r²SCAN (VASP) predicts that Si-site As substitution at the I3 (T2) fault lying in the (0001) plane of hexagonal Si (silicon) [P6₃/mmc] (q = +1, with respect to the same defect in the bulk) (remark: not checked against measurements) has a relative energy of the site with local hexagonal stacking at a distance of 1.2 Å from the middle of the fault of -0.021 eV, an E_seg (cubic stacking, 2.0 Å from the fault midplane) of 0.011 eV, an E_seg (cubic stacking, 4.3 Å from the fault midplane) of 0.010 eV, a relative energy of the site with local hexagonal stacking at a distance of 5.1 Å from the middle of the fault of -0.016 eV and a relative energy of the site with local hexagonal stacking at a distance of 13.8 Å from the middle of the fault of 0.000 eV.

transition-state theory on ωB97M-V//r²SCAN+rVV10 predicts that the reaction Ru(tmm)(CO)3 → Ru(tmm)(CO)2* + CO (Ru(tmm)(CO)3 = tricarbonyl(trimethylenemethane)ruthenium) at a full inhibitor layer of butylphosphonic acid (bound by BuPO3H2 + OH* → PC4H10O3* + H2O; 3.3 per nm²) on amorphous HfO2 with 6.7 OH per nm² (1.19 nm² cell, gas at 10 Pa) (remark: not checked against measurements; a higher saddle may lie on the way; an unconfirmed saddle; an upper limit; one patch of a glass that a learned potential made; with estimated vibrations) has a log10 of the forward rate constant from the adsorbed state (s⁻¹) at 250 °C of -16.0.

harmonic transition-state theory on RPBE//rev-vdW-DF2 gives the reaction Ru(tmm)(CO)3* → Ru(tmm)(CO)2* + CO* on Ru(0001) precovered with 10.1 O per nm² (1.59 nm² cell, tmm: trimethylenemethane) (remark: may be too fast, as any rise to the separated fragments isn't counted; the reactant is unbound in this method, so this means little) a log10 of the forward rate coefficient in s⁻¹ at 200 °C of 8.9, a log10 of the forward rate coefficient in s⁻¹ at 300 °C of 9.6 and a log10 of the forward rate coefficient in s⁻¹ at 400 °C of 10.0.

LAK on r²SCAN geometries gives an O atom (bonded to 3 In and 1 Zn; 3.31 Å from the defect) at an O vacancy (charge +2; the missing O was bonded to 4 In; nearest metals In at 2.1 Å, In at 2.4 Å, In at 2.6 Å, In at 2.6 Å and Zn at 3.4 Å) in amorphous In-Ga-Zn oxide (In:Ga:Zn = 10:1:1) (remark: such values missed their lab check; a learned potential made the glass) a ¹⁷O NMR quadrupolar coupling parameter C_Q of 2.00 MHz.

r²SCAN-D4//ωB97X-D3(BJ) predicts that the pre-reaction complex of the gas-phase ligand exchange AlH(CH₃)₂ + Zn(C₂H₅)₂ → AlH(C₂H₅)(CH₃) + Zn(C₂H₅)(CH₃) (singlet state) (remark: not checked against measurements) has a ΔH_298 with respect to the isolated reactants of -97.0 kJ mol⁻¹.

DD-r²SCAN gives a pair made of an O vacancy defect and P incorporated on the Si sublattice in alpha-quartz silicon dioxide (lowest-energy configuration for each charge state) (remark: the supercell may bias an open shell's anisotropy; not checked against measurements) a lowest eigenvalue of the elastic dipole tensor in charge state 0 (positive for lattice expansion) of -5.5 eV, an intermediate principal elastic dipole component, charge 0 (sign convention: positive = expansive) of -1.5 eV and an elastic dipole tensor, max. principal value (q = 0, > 0 for expansion) of 2.1 eV.

DD-RSH-CAM gives Mn in an interstitial position in t-zirconium dioxide (remark: this charge state isn't settled) a d_min(Mn–O), q = +7 of 1.80 Å, a d_min(Mn–O), q = +6 of 1.81 Å, a d_min(Mn–O), q = +4 of 1.83 Å, a d_min(Mn–O), q = +3 of 1.84 Å, a d_min(Mn–O), q = +2 of 2.08 Å and a d_min(Mn–O), q = +1 of 2.14 Å.

vdW-DF2 predicts that TiBr4 adsorbed on bare RuAl(110) (coverage 1.00 per nm², reacted: split into TiBr3 (on Al and Ru) and Br (on Ru), 1 Br-Ti bond opened) (remark: the same calculation in r2SCAN+rVV10 missed its lab check; other products may be lower) has a reactive chemisorption energy, gas-phase reference (negative = exothermic) of -2.16 eV.

r²SCAN+rVV10 gives the reaction N-H* + Ru(tmm)(CO)3 → N-Ru(CO)3(tmm·H)* (Ru(tmm)(CO)3 = tricarbonyl(trimethylenemethane)ruthenium) at a full inhibitor layer of pivalic acid (bound by tBuCOOH + NH2* → C5H9O2* + NH3; 3.4 per nm²), less one molecule per cell, on a-Si₃N₄ surface bearing 4.3 NH₂ groups and 4.3 NH groups per nm² (1.16 nm² surface unit cell) (remark: not checked against measurements; its edge-sharing tetrahedra may be unusually reactive; one patch of a glass that a learned potential made; the slab has a lower form) a reaction energy from the separated reactants to the adsorbed products of 1.09 eV.

r2SCAN meta-GGA predicts that ZrO₂ (polar orthorhombic Pca2₁) doped with Ca on 3.12% of the cation sublattice and charge-balanced by vacancies on 1.56% of O sites ((111) film, 0% biaxial strain, one Zr₃₁CaO₆₃ SQS, lowest-barrier unconstrained switching path found, 32 f.u.) (remark: not checked against measurements) has a polarisation switching barrier of 27.7 meV per formula unit.

r²SCAN on r²SCAN+rVV10 geometries gives GaN (wurtzite, V_Ga + O_N pair at the 180° DW, wall plane (21-30)) (IDB* wall with one kink per 2.5 unit cells, moving by kink propagation, q = -2, defect sites (0.333, 0.667, 0) and (-0.333, 0.333, 0) in the non-polar parent cell, wall area per defect 87 Å²) (remark: not checked against measurements) an activation energy for motion of an equal area of pristine domain wall of 1.135 eV.

RPBE//rev-vdW-DF2 gives BC surface species on a NiSi₂(111) slab with silicon termination (remark: the same calculation in rev-vdW-DF2 missed its lab check) a reaction energy to form it from the gases BH₃, CH₄ and H₂ of 2.55 eV.

r²SCAN on r²SCAN+rVV10 cells gives a-Al₃O₃N (remark: a learned potential made the glass) a static dielectric constant of 8.93 and an electronic dielectric constant of 3.19.

r²SCAN + a Boltzmann size-effect model predicts that orthorhombic ScGe (scandium monogermanide) [Cmcm] (J ⟂ [10-1] within the (101) surface plane, single crystal, Fuchs-Sondheimer-type diffuse surfaces with p = 0) (remark: not checked against measurements; its bulk resistivity comes from a calculation that missed its lab check) has an electrical resistivity at T = 295 K for a square cross-section interconnect line with 5 nm width of 113 μΩ·cm, an electrical resistivity at T = 295 K for a square cross-section interconnect line with 10 nm width of 70.8 μΩ·cm and an electrical resistivity at T = 295 K for a square cross-section interconnect line with 20 nm width of 50.5 μΩ·cm.

ωB97X-V gives the saddle point of the gas-phase MoOF₄ + c-(OSiH₂OSiH₂OSiH₂OSiH₂) → MoO(OSiH₂OSiH₂OSiH₂OSiH₂F)F₃ reaction (singlet path; second reactant: a molecular model of a siloxane ring of four Si; surface modeled: silica) a r_Si–F (forming bond) of 1.79 Å and a BO_Mayer(Si–F) of the forming bond of 0.64.

ωB97M-V//ωB97X-D3(BJ) gives the product complex of the gas-phase ligand exchange GeCl4 + Al(N(CH3)2)3 → GeCl3N(CH3)2 + Al(N(CH3)2)2Cl (singlet state) (remark: not checked against measurements) a ΔH_298 with respect to the isolated reactants of -168.8 kJ mol⁻¹.

B3LYP-D4/C-PCM with no outer waters gives aqueous [MoO3(C6H4NO2)(H2O)]⁻ (distorted octahedral, singlet, ligand bound by 1 carboxyl O and 1 ring N; ligand, in any protonation state: picolinate) a highest harmonic frequency of 3833 1/cm.

HISS predicts that the V_O-2H complex in a-InGaZnO with In:Ga:Zn = 4:1:1 (remark: a learned potential made the glass; not checked against measurements; in r2SCAN it would probably ionise first at some sites) has a spread (1σ) over sites in the smallest single-hop diffusion barrier of H among the cations, charge state 0 of 0.30 eV.

r²SCAN+rVV10 gives wurtzite AlN doped with Sc (41.7% of all cation sites), with the dopants restricted to alternating c-planes (free of stress, Al₂₈Sc₂₀N₄₈ per cell, easiest unconstrained route found for 180° polarization switching in 48 formula units) (remark: not checked against measurements) a polarisation switching barrier of 71.6 meV per formula unit.

r²SCAN-D4//ωB97X-D3(BJ) predicts that the gas-phase dissociation SiH(OSiH3) → SiH + SiH3O (remark: not checked against measurements) has a dissociation energy at 0 K of 5.04 eV.

B2GP-PLYP-D3(BJ)//ωB97X-D3(BJ) gives the electron-induced heterolytic cleavage BHI₂ → BI₂⁺ + H⁻ in the gas phase (remark: not checked against measurements) a thermochemical threshold Eth(0 K) of 10.43 eV.

RPBE//r²SCAN+rVV10 gives the reaction Ta(NMe2)5 → Ta(NMe2)4* + NMe2* (Ta(NMe2)5 = pentakis(dimethylamido)tantalum) on bare Mo(110) (1.12 nm² cell) (remark: r2SCAN+rVV10 missed its lab check on barriers; the saddle covers only part of the step) an apparent activation energy relative to the separated reactants of 1.58 eV.

CCSD(T)//ωB97X-D3(BJ) predicts that the gas-phase DI process e⁻ + Al(NH₂)₂ → 2e⁻ + Al(NH₂)⁺ + NH₂ (remark: not checked against measurements) has a thermochemical threshold Eth(0 K) of 11.10 eV.

r²SCAN+rVV10 predicts that the reaction MoO2Cl2 → MoOCl2* + O* at a full inhibitor layer of butylphosphonic acid (bound by BuPO3H2 → PC4H10O3* + ½ H2; 5.4 per nm²) on bare W(110) slab (1.48 nm² surface unit cell) (remark: not checked against measurements; other bonds change too; the inhibitors move aside, over an unknown barrier) has a reaction energy from the separated reactants to the adsorbed products of -1.42 eV.